Compound & Space group & Case & Functional & Remark & Result \\
\hline
4H-silicon carbide & - & nearest-neighbor Al$_{Si}$–Va$_{C}$ pair, 4H polytype, charge 0, spin 1/2, on the hexagonal site of C and the quasi-cubic site of Si, about Cs symmetry, nucleus: Si with 3 C at 1.87 to 1.90 Å, 3.22 Å from the atom with the most spin, mean of 2 alike & HSE06 & the isotropic part lacks core polarization & smallest-magnitude principal value of the ²⁹Si hyperfine tensor -56.5 MHz; ²⁹Si principal hyperfine coupling constant (intermediate in magnitude) -58.7 MHz; silicon-29 hyperfine interaction along the principal axis of strongest coupling -87.8 MHz \\
diffusion of the Sc self-interstitial along the coincidence interface of Al3Sc(111) with Ta-terminated WC-type TaN(0001) & - & matched at 1:4 surface cells, rotated by 0°, TaN strained by -1.6% and -1.6% & RPBE & the same calculation in r2SCAN missed its lab check; an idealized interface; the defect's lowest form includes an antisite, and might come apart; a path might leave an antisite behind; may depend on the cell's width & migration barrier E$_m$, [10-1] direction 1.17 eV; migration barrier E$_m$, [-12-1] direction 1.17 eV; minimum migration barrier over directions, relative to the bulk value 0.38 eV; migration barrier in the easiest direction minus the bulk's, plus the segregation energy -0.14 eV \\
Si (silicon) & - & nearest-neighbor Sb$_{Si}$–Va$_{Si}$ pair, net spin 1 μB at charge 0 and 0 μB at charge -1, in a metastable form at charge 0 & DD-r2SCAN & the spin is unsure; may be a broken-symmetry spin state; it has rearranged away from the named sites & (0/-1) charge transition level above the VBM 0.82 eV; (0/-1) charge transition level below the CBM 0.33 eV \\
amorphous HfO2 with 6.7 F per nm² & - & reaction Hf(NH3)* + NH3(g) → Hf(NH3)2* at a top Hf atom (originally bonded to 5 F and 1 O), 1.19 nm² cell & HSE06-D3(BJ)//r2SCAN+rVV10 & not checked against measurements; a state may be metastable; one patch of a glass that a learned potential made; the surface is metastable, as it has a lower form & reaction energy of ligand uptake -0.77 eV \\
zinc blende Ge$_{0.5}$Si$_{0.5}$ & - & K$_{Si}$ & HSE06 & not converged with the cell's size & (+1/0) charge transition level above the VBM 0.38 eV; (+1/0) charge transition level below the CBM 0.71 eV; (0/-1) charge transition level above the VBM 0.74 eV; (0/-1) charge transition level below the CBM 0.36 eV \\
free-standing (110) slab of polar orthorhombic (Pca21) ZrO$_2$ with 8 cation layers & - & polar axis c, at +1.5% biaxial strain, bare & HSE06 on r2SCAN+rVV10 geometries & not checked against measurements; the k-mesh can miss a band edge & depth of the bulk conduction band minimum below the mean vacuum level of the two faces 1.33 eV \\
amorphous In-Ga-Zn oxide (In:Ga:Zn = 2:1:1) & - & Zn atom (bonded to 4 O; to 5 O without the defect; 3.99 Å from the defect) at an O vacancy (charge 0; the missing O was bonded to 2 In, 1 Ga and 1 Zn; nearest metals Zn at 1.4 Å, In at 2.3 Å, In at 2.4 Å, Ga at 2.4 Å and Zn at 3.5 Å) & LAK on r2SCAN geometries & such values missed their lab check; a learned potential made the glass; it may ionize in a larger cell; the sign means little, as η is near 1 & C_Q(⁶⁷Zn) -24.9 MHz \\
gaseous GaCl(NEtMe) & - & name: chloro(ethylmethylamido)gallium & ωB97X-D3(BJ) & - & ZPVE 3.049 eV \\
decomposition of surface-bound cyclopentadienyl into an adsorbed CCHCHCHCH ring and one hydrogen adatom on the silicon-terminated (110) face of Mo$_3$Si & - & - & r2SCAN+rVV10//rev-vdW-DF2 & not checked against measurements & reaction energy with each species adsorbed separately 0.02 eV \\
reaction Ta(N(CH3)2)4N* → Ta(N(CH3)2)3N* + N(CH3)2* on N-terminated ε-TaN(10-11) & - & - & rev-vdW-DF2 & this method missed its lab check; no saddle, as the path falls straight to the products & E$_a$ along the proposed path (from the adsorbed reactant) 0.03 eV \\
Ni$_2$Al$_3$ & P-3m1, no. 164 & hydrogen diffusing interstitially, at the highest saddle for diffusion within the (001) plane, H next to 3 Ni and 2 Al & r2SCAN & - & q$_{Bader}$(H) -0.70 e; V$_{Bader}$(H) 5.1 Å³ \\
Ru(0001) with one hcp-bound O atom per four top-layer Ru atoms (2×2 periodicity) & - & surface Ru atom (bonded to O and 9 Ru, and to Br of the adsorbate; 1.1 Å below the adsorbate-free surface's top heavy atom; one of 3 alike) beside reacted HBr (split into Br (on Ru) and H (on Ru)), coverage 0.99 per nm² & r2SCAN on r2SCAN+rVV10 geometries & other products may be lower & ground-state q$_{Bader}$(Ru) 0.30 e; Ru Bader charge (core-hole state, incl. hole charge) -0.02 e \\
the fourth transition state in the aqueous cleavage of the Si-N bond of SiF3-NHSi(OH)3 (a cluster model of silicon nitride) by HF & - & 3 further explicit waters, etchant at 1 mol/L, associative path; at this point: Si-N breaks & B3LYP-D4/C-PCM & - & Si(central)–N(leaving) bond length 3.362 Å; imag. freq. (abs. value) 37 1/cm \\
zinc-blende GaAs & F-43m & Ru on Ga's site, charge +1 & HSE06 & from a small supercell, whose images affect the defect strongly & Ru–As distance to the 4 nearest As neighbors 2.37 Å; Ru–As bond-stretching force constant (4 nearest As neighbours) 9.3 eV/Å² \\
surface-bound NH$_3$ on the Ni-terminated (100) plane of delta-phase Ni$_2$Si (unit-cell axes b < a < c) & - & 1.05 nm² cell & rev-vdW-DF2 & - & φ (coverage 1.0 nm⁻²) 3.91 eV; average Bader charge per adsorbate at a coverage of 1.0 nm⁻² 0.14 e; φ (coverage 1.9 nm⁻²) 3.06 eV; average Bader charge per adsorbate at a coverage of 1.9 nm⁻² 0.12 e; φ (coverage 2.9 nm⁻²) 2.52 eV; average Bader charge per adsorbate at a coverage of 2.9 nm⁻² 0.09 e \\
amorphous In-Ga-Zn oxide (In:Ga:Zn = 2:2:1) & - & O atom (bonded to 3 Ga; 3.86 Å from the defect) at interstitial H (charge -1; as a hydroxyl; nearest metals Zn at 2.3 Å, Ga at 2.4 Å, Ga at 2.4 Å, In at 2.8 Å and In at 2.9 Å) & LAK on r2SCAN geometries & such values missed their lab check; a learned potential made the glass; it may ionize in a larger cell; metals trap two of the electrons, and in HSE06 such forms are almost never as stable as charge +1 & ¹⁷O C_Q 3.92 MHz \\
V_O defect in amorphous In-Ga-Zn oxide, In/Ga/Zn = 4/2/3 & - & Fermi level at the conduction band minimum, against ½O2 & DD-PBE0 & a learned potential made the glass; not checked against measurements & standard deviation over samples of the formation energy at the most stable site, charge +2 0.12 eV; standard deviation over samples of the formation energy at the most stable site, charge 0 0.24 eV \\
AlSb (aluminum antimonide) & - & Ni$_{i}$, neutral, 1e20 defects/cm³, 300 K, relaxation-time approximation & HSE06 (partly with r2SCAN force constants) + T-matrix and Boltzmann transport & the same calculation in r2SCAN missed its lab check & 50% accumulation frequency of the lattice thermal conductivity 1.2 THz; Λ$_{ph}$ at 50% cumulative κ$_{ph}$ 490 nm \\
the aqueous cleavage of the Si-C bond of Si(OH)3-C(SiH3)3 (a cluster model of SiC or SiCO) by acid hydrolysis with H3O⁺ & - & 3 further explicit waters, etchant at 1 mol/L, associative path & LC-ωPBE-D3(BJ)/SMD//B3LYP-D4 & this method missed its lab check; probably too high, as the hydronium must stay beside the bond & G(reactant complex) − G(separated reactants) at 25 °C 31.3 kJ mol⁻¹; Gibbs free energy of the first transition state (Si-O bond formation) relative to the separated reactants at 25 °C 97.7 kJ mol⁻¹; G$_{rel}$ of TS2 (Si–C scission + 3 H transfers, 25 °C, zero at isolated reactants) 186.9 kJ mol⁻¹; relative free energy of the product complex (PC) at 25 °C, with the sum of the isolated reactants set to zero -27.1 kJ mol⁻¹ \\
underdense amorphous InGaZnO$_4$ of density 4.75 g/cm³ & - & Zn atom (with a share of the trapped electrons; neighbours O at 1.95, 2.04 and 2.04 Å; nearest metal Ga at 2.55 Å; 1.67 Å from the defect) at an O vacancy (charge 0; the missing O was bonded to 1 Ga and 2 Zn; nearest metals Ga at 1.5 Å, Zn at 1.7 Å, Zn at 2.8 Å, In at 3.1 Å and Ga at 3.6 Å) & r2SCAN & a learned potential made the glass & increase in s-electron count within the atomic sphere relative to the same atom without the defect 0.05 \\
CaF$_2$ (calcium fluoride) & Fm-3m, no. 225 & nearest-neighbor O$_{F}$–Va$_{F}$ pair, charge 0, C2v symmetry, local vibrational mode: the highest of 3 & r2SCAN & - & harmonic ¹⁶O → ¹⁸O isotope shift for the defect O atom -20.8 1/cm \\
bare Mo(110) surface & - & reaction HfCl4 → HfCl3* + Cl* at a full inhibitor layer of butylphosphonic acid (bound by BuPO3H2 → PC4H10O3* + ½ H2; 5.9 per nm²), less one molecule per cell,, 1.54 nm² cell & r2SCAN+rVV10 & an unconfirmed saddle; the reference layer relaxed to a lower form & q$_{Bader}$ of the reacting Mo atom at the transition state 0.28 e; q$_{Bader}$ of the reacting Hf atom at the transition state 2.40 e; q$_{Bader}$ of the reacting Cl atom at the transition state -0.68 e \\
isolated Mg⁰–P⁰ atom pair & - & lowest electronic state found & scalar-relativistic r2SCAN & - & energy gap between the two lowest electronic configurations found at 0.125 Å 0.69 eV; energy gap between the two lowest electronic configurations found at 0.15 Å 0.02 eV; energy gap between the two lowest electronic configurations found at 0.2 Å 0.39 eV; energy gap between the two lowest electronic configurations found at 0.25 Å 0.42 eV; energy gap between the two lowest electronic configurations found at 0.3 Å 0.56 eV; energy gap between the two lowest electronic configurations found at 0.35 Å 0.09 eV \\
gas-phase reaction Co(MeCp)(C2H4)2 → Co(MeCp)(C2H4) + C2H4 & - & - & a collision-limit estimate on ωB97M(2)//PBE0-D3(BJ) & not checked against measurements; far from the other functionals & log10 of an upper bound on the high-pressure rate constant in s⁻¹ at 200 °C -5.9; log10 of an upper bound on the high-pressure rate constant in s⁻¹ at 300 °C -1.4; log10 of an upper bound on the high-pressure rate constant in s⁻¹ at 400 °C 1.8 \\
SiH3(NEt2) adsorbed on hydroxylated α-Al2O3(0001), with 15.3 bridging OH per nm² & - & coverage 0.73 per nm², intact & HSE06-D3//r2SCAN+rVV10 & not checked against measurements & E$_{ads}$ (negative for stable adsorption) -0.82 eV \\
one zirconium atom on a free-standing, defect-free graphene sheet & - & where it lands, in a periodic sheet of 72 atoms & r2SCAN+rVV10 & - & vacuum level on the atom's side minus Fermi level 3.60 eV \\
amorphous indium-zinc oxide (1:1 In:Zn) & - & O atom (neighbours In at 2.15 Å (which has 5 O), In at 2.21 Å (6 O), In at 2.26 Å (6 O), In at 2.45 Å (5 O)), defect-free, quenched sample 2, 1 eV broadening, energy scale calibrated to ZnO's measured peak & LAK with a full core hole on r2SCAN geometries & not checked against measurements; a learned potential made the glass & cross section at the 1st of 3 maxima in the O K-edge NEXAFS spectrum 0.96 Mb; σ$_{abs}$ at O K-edge peak 2 of 3 0.91 Mb; peak absorption cross section σ$_{peak}$ at the oxygen K edge (3rd peak out of 3) 0.35 Mb \\
c-Si (Fd-3m) at a substitutional Sb doping level of 9.2×10²⁰ cm⁻³ (atomic fraction 1.85%) & - & periodic array of neutral dopants, at the undoped r2SCAN lattice & r2SCAN & the same calculation in HSE06 missed its lab check & SOC-induced change in the optical effective mass (undoped host, rigid-band approximation, same electron concentration) 0.0 % \\
β-silicon nitride & - & Zr$_{Si}$ & r2SCAN with HSE06 band edges & a charge may not be stable; a further charge may be stable; the carriers may be the host's own & lower end of the stable charge-state range -4 e \\
Ti_W with an adjacent S vacancy in freestanding single-layer 2H-WS$_2$ & - & - & rev-vdW-DF2 & not checked against measurements & formation energy when neutral (from hcp Ti, bcc W and α-S) 2.48 eV \\
WN (tungsten mononitride) & Pm-3m, no. 221 & Al$_{N}$, rich limits set by the pure elements or spontaneous vacancies, ignoring other compounds & PBEsol on r2SCAN geometries & not checked against measurements & heat of solution of bulk aluminum at the W-rich limit 0.24 eV; heat of solution of bulk aluminum at the N-rich limit 1.34 eV \\
ZnTe (zinc telluride) & - & Au$_{Zn}$, with the pure elements as reservoirs & r2SCAN+rVV10 with HSE06 band edges & not checked against measurements & formation energy ΔE$_f$ with the Fermi level at the center of the bandgap 1.21 eV; favoured charge state with the Fermi energy at the middle of the band gap -1 e \\